DFT results

When a B$_{\mathrm{i}}$ center in clausthalite (lead(II) selenide) is calculated with DD-RSH-CAM, the distance from the B atom to its nearest neighbour, Se (charge +3) is 2.11 Å and the distance from the B atom to its nearest neighbour, Se (charge +1) is 2.06 Å.